| crystal | symmetry | method | remark | mixing enthalpy with respect to Fd-3m LaRu2 and Fd-3m LaAl2 [meV atom⁻¹] |
|---|---|---|---|---|
| LaAlRu | #74 | WC | doubtful: it includes the strain energy of another functional's geometry | -147.4 |